Task: estimate the CCSD(T)//ωB97X-D3(BJ) result for the homogeneous gas-phase protolytic reaction between Sn(NH<sub>2</sub>)Cl<sub>3</sub> and NH<sub>3</sub> producing Sn(NH<sub>2</sub>)<sub>2</sub>Cl<sub>2</sub> and HCl.
Answer: molar reaction enthalpy Δ<sub>r</sub>H at T = 298 K 64.2 kJ mol⁻¹

Task: estimate the r2SCAN-D4//ωB97X-D3(BJ) result for the gas-phase protonolysis CoCl2 + (CH3)2NNH2 → Co(CH3N(CH3)NH)Cl + HCl (remark: the same calculation in ωB97M-V missed its lab check on transition metals' reaction enthalpies).
Answer: molar reaction enthalpy Δ<sub>r</sub>H at T = 298 K 46.9 kJ mol⁻¹

Task: estimate the ωB97M-V//ωB97X-D3(BJ) result for the gas-phase abstraction Cu(P(CH3)3)(acac) + CH3 → Cu(CH3C(O)CHC(CH2)O)(P(CH3)3) + CH4 (acac: acetylacetonate) (remark: this method missed its lab check on transition metals' reaction enthalpies).
Answer: molar reaction enthalpy Δ<sub>r</sub>H at T = 298 K -42.5 kJ mol⁻¹, Gibbs free energy of the products relative to the reactants at 100 °C and 1 bar -40.1 kJ mol⁻¹, Gibbs free energy of the products relative to the reactants at 200 °C and 1 bar -39.5 kJ mol⁻¹, Gibbs free energy of the products relative to the reactants at 300 °C and 1 bar -38.9 kJ mol⁻¹ and Gibbs free energy of the products relative to the reactants at 400 °C and 1 bar -38.3 kJ mol⁻¹

Task: estimate the ωB97M-V//ωB97X-D3(BJ) result for the homogeneous gas-phase protolytic reaction between MoOCl<sub>3</sub>I and HI producing MoOCl<sub>2</sub>I<sub>2</sub> and HCl (remark: this method missed its lab check on transition metals' reaction enthalpies).
Answer: molar reaction enthalpy Δ<sub>r</sub>H at T = 298 K 1.5 kJ mol⁻¹, Gibbs free energy of the products relative to the reactants at 100 °C and 1 bar 0.5 kJ mol⁻¹, Gibbs free energy of the products relative to the reactants at 200 °C and 1 bar 0.7 kJ mol⁻¹, Gibbs free energy of the products relative to the reactants at 300 °C and 1 bar 0.9 kJ mol⁻¹ and Gibbs free energy of the products relative to the reactants at 400 °C and 1 bar 1.2 kJ mol⁻¹

Task: estimate the PW6B95-D3(BJ)//ωB97X-D3(BJ) result for the homogeneous gas-phase protolytic reaction between TaH<sub>2</sub>I<sub>3</sub> and H<sub>2</sub> producing TaH<sub>3</sub>I<sub>2</sub> and HI (remark: the same calculation in ωB97M-V missed its lab check on transition metals' reaction enthalpies).
Answer: molar reaction enthalpy Δ<sub>r</sub>H at T = 298 K 151.4 kJ mol⁻¹

Task: estimate the r2SCAN-D4//ωB97X-D3(BJ) result for the gas-phase protolysis Sn(N(CH3)2)4 + HCl → Sn(N(CH3)2)3Cl + HN(CH3)2.
Answer: molar reaction enthalpy Δ<sub>r</sub>H at T = 298 K -103.2 kJ mol⁻¹

Q: What does CCSD(T)//ωB97X-D3(BJ) give for the homogeneous gas-phase protolytic reaction between NiHCl and H<sub>2</sub> producing NiH<sub>2</sub> and HCl (remark: the same calculation in ωB97M-V missed its lab check on transition metals' reaction enthalpies; a large T1 diagnostic; a ground state's spin is unsure)?
A: The molar reaction enthalpy Δ<sub>r</sub>H at T = 298 K is 142.8 kJ mol⁻¹.

Q: What does PW6B95-D3(BJ)//ωB97X-D3(BJ) give for the gas-phase oxidative addition Ir(acac)(cod) + CH4 → IrH(acac)(CH3)(cod) (acac: acetylacetonate, cod: 1,5-cyclooctadiene) (remark: the same calculation in ωB97M-V missed its lab check on transition metals' reaction enthalpies; a species has a lower, rearranged form)?
A: The molar reaction enthalpy Δ<sub>r</sub>H at T = 298 K is 68.0 kJ mol⁻¹.

Task: estimate the PBE0-D3(BJ)//ωB97X-D3(BJ) result for the silyl-transfer reaction Ti(CH<sub>3</sub>)Cl<sub>3</sub> + SiHCl<sub>3</sub> → Ti(SiCl<sub>3</sub>)(CH<sub>3</sub>)Cl<sub>2</sub> + HCl in the gas phase (remark: not checked against measurements).
Answer: molar reaction enthalpy Δ<sub>r</sub>H at T = 298 K 168.1 kJ mol⁻¹

Task: estimate the PBE0-D3(BJ)//ωB97X-D3(BJ) result for the gas-phase reaction Al(CH<sub>3</sub>CH(CH<sub>3</sub>)O)(CH<sub>3</sub>)I + HI → Al(CH<sub>3</sub>CH(CH<sub>3</sub>)O)I2 + CH<sub>4</sub>.
Answer: molar reaction enthalpy Δ<sub>r</sub>H at T = 298 K -133.4 kJ mol⁻¹

Task: estimate the ωB97M-V//ωB97X-D3(BJ) result for the homogeneous gas-phase protolytic reaction between GeH<sub>3</sub>NH<sub>2</sub> and NH<sub>3</sub> producing GeH<sub>2</sub>(NH<sub>2</sub>)<sub>2</sub> and H<sub>2</sub>.
Answer: molar reaction enthalpy Δ<sub>r</sub>H at T = 298 K -3.6 kJ mol⁻¹, Gibbs free energy of the products relative to the reactants at 100 °C and 1 bar 7.3 kJ mol⁻¹, Gibbs free energy of the products relative to the reactants at 200 °C and 1 bar 9.6 kJ mol⁻¹, Gibbs free energy of the products relative to the reactants at 300 °C and 1 bar 11.5 kJ mol⁻¹ and Gibbs free energy of the products relative to the reactants at 400 °C and 1 bar 13.2 kJ mol⁻¹

Q: What does ωB97M-V//ωB97X-D3(BJ) give for SiH(CH<sub>3</sub>)<sub>3</sub> + SiCl(CH<sub>3</sub>)<sub>3</sub> → SiHCl(CH<sub>3</sub>)<sub>2</sub> + Si(CH<sub>3</sub>)<sub>4</sub> (gas-phase ligand exchange) (remark: not checked against measurements)?
A: The molar reaction enthalpy Δ<sub>r</sub>H at T = 298 K is 6.2 kJ mol⁻¹, the Gibbs free energy of the products relative to the reactants at 100 °C and 1 bar is 7.5 kJ mol⁻¹, the Gibbs free energy of the products relative to the reactants at 200 °C and 1 bar is 7.7 kJ mol⁻¹, the Gibbs free energy of the products relative to the reactants at 300 °C and 1 bar is 8.0 kJ mol⁻¹ and the Gibbs free energy of the products relative to the reactants at 400 °C and 1 bar is 8.3 kJ mol⁻¹.

Q: What does ωB97M-V//ωB97X-D3(BJ) give for the gas-phase abstraction Sc(N(CH3)2)3 + CH3 → Sc(CH3NCH2)(N(CH3)2)2 + CH4 (remark: this method missed its lab check on transition metals' reaction enthalpies)?
A: The molar reaction enthalpy Δ<sub>r</sub>H at T = 298 K is -99.3 kJ mol⁻¹, the Gibbs free energy of the products relative to the reactants at 100 °C and 1 bar is -101.0 kJ mol⁻¹, the Gibbs free energy of the products relative to the reactants at 200 °C and 1 bar is -101.3 kJ mol⁻¹, the Gibbs free energy of the products relative to the reactants at 300 °C and 1 bar is -101.5 kJ mol⁻¹ and the Gibbs free energy of the products relative to the reactants at 400 °C and 1 bar is -101.6 kJ mol⁻¹.

Task: estimate the r2SCAN-D4//ωB97X-D3(BJ) result for the gas-phase ligand metathesis of allyldicarbonyl(cyclopentadienyl)molybdenum with GeH<sub>4</sub> giving dicarbonyl(cyclopentadienyl)hydridomolybdenum and GeH<sub>3</sub>CH<sub>2</sub>CHCH<sub>2</sub> (remark: not checked against measurements).
Answer: molar reaction enthalpy Δ<sub>r</sub>H at T = 298 K 166.3 kJ mol⁻¹

Task: estimate the r2SCAN-D4//ωB97X-D3(BJ) result for the gas-phase oxidative addition WCp2 + HI → WHCp2I (remark: the same calculation in ωB97M-V missed its lab check on transition metals' reaction enthalpies; strong spin-orbit coupling is left out).
Answer: molar reaction enthalpy Δ<sub>r</sub>H at T = 298 K -237.4 kJ mol⁻¹

Q: What does PW6B95-D3(BJ)//ωB97X-D3(BJ) give for the gas-phase protolysis SiH3N(CH3)2 + CH3C(O)OH → SiH2(N(CH3)2)(OC(CH3)(O)) + H2?
A: The molar reaction enthalpy Δ<sub>r</sub>H at T = 298 K is -100.5 kJ mol⁻¹.

Task: estimate the CCSD(T)//ωB97X-D3(BJ) result for the gas-phase reaction between WO<sub>2</sub>Cl<sub>2</sub> and HBr yielding the addition product WO(OH)BrCl<sub>2</sub> (remark: not checked against measurements).
Answer: molar reaction enthalpy Δ<sub>r</sub>H at T = 298 K -23.9 kJ mol⁻¹

Q: What does r2SCAN-D4//ωB97X-D3(BJ) give for the abstraction RuCl4(g) + CH3(g) → RuCl3(g) + CH3Cl(g) (remark: the same calculation in ωB97M-V missed its lab check on transition metals' reaction enthalpies; a ground state's spin is unsure)?
A: The molar reaction enthalpy Δ<sub>r</sub>H at T = 298 K is -83.6 kJ mol⁻¹.

Q: What does CCSD(T)//ωB97X-D3(BJ) give for the gas-phase silylation Ti(N(CH3)2)2Cl2 + Si2H6 → Ti(N(CH3)2)(SiH3)Cl2 + SiH3N(CH3)2 (remark: not checked against measurements)?
A: The molar reaction enthalpy Δ<sub>r</sub>H at T = 298 K is 72.0 kJ mol⁻¹.

Q: What does PBE0-D3(BJ)//ωB97X-D3(BJ) give for HfI<sub>4</sub> + TiCl<sub>4</sub> → HfClI<sub>3</sub> + TiCl<sub>3</sub>I (gas-phase ligand exchange) (remark: not checked against measurements)?
A: The molar reaction enthalpy Δ<sub>r</sub>H at T = 298 K is -4.7 kJ mol⁻¹.

Q: What does ωB97M-V//ωB97X-D3(BJ) give for Co(CH<sub>2</sub>CHCH<sub>2</sub>)(CO)<sub>3</sub> + BCl<sub>3</sub> → CoCl(CO)<sub>3</sub> + BCl<sub>2</sub>CH<sub>2</sub>CHCH<sub>2</sub> (gas-phase ligand exchange) (remark: not checked against measurements)?
A: The molar reaction enthalpy Δ<sub>r</sub>H at T = 298 K is -24.2 kJ mol⁻¹, the Gibbs free energy of the products relative to the reactants at 100 °C and 1 bar is -49.3 kJ mol⁻¹, the Gibbs free energy of the products relative to the reactants at 200 °C and 1 bar is -55.1 kJ mol⁻¹, the Gibbs free energy of the products relative to the reactants at 300 °C and 1 bar is -60.8 kJ mol⁻¹ and the Gibbs free energy of the products relative to the reactants at 400 °C and 1 bar is -66.4 kJ mol⁻¹.

Q: What does PW6B95-D3(BJ)//ωB97X-D3(BJ) give for the gas-phase ligand exchange GaH(CH3)2 + BH3 → GaH2(CH3) + BH2CH3 (remark: not checked against measurements)?
A: The molar reaction enthalpy Δ<sub>r</sub>H at T = 298 K is -24.8 kJ mol⁻¹.

Task: estimate the ωB97M-V//ωB97X-D3(BJ) result for the gas-phase oxidative addition IrCp(CO) + HBr → IrHCpBr(CO) (remark: this method missed its lab check on transition metals' reaction enthalpies; strong spin-orbit coupling is left out).
Answer: molar reaction enthalpy Δ<sub>r</sub>H at T = 298 K -262.2 kJ mol⁻¹, Gibbs free energy of the products relative to the reactants at 100 °C and 1 bar -202.0 kJ mol⁻¹, Gibbs free energy of the products relative to the reactants at 200 °C and 1 bar -185.5 kJ mol⁻¹, Gibbs free energy of the products relative to the reactants at 300 °C and 1 bar -169.0 kJ mol⁻¹ and Gibbs free energy of the products relative to the reactants at 400 °C and 1 bar -152.5 kJ mol⁻¹

Q: What does PBE0-D3(BJ)//ωB97X-D3(BJ) give for the gas-phase abstraction Ru(cod)(CO)3 + H → Ru(cyclo[CH2CH2CHCHCH2CHCHCH])(CO)3 + H2 (cod: 1,5-cyclooctadiene) (remark: the same calculation in ωB97M-V missed its lab check on transition metals' reaction enthalpies)?
A: The molar reaction enthalpy Δ<sub>r</sub>H at T = 298 K is -72.2 kJ mol⁻¹.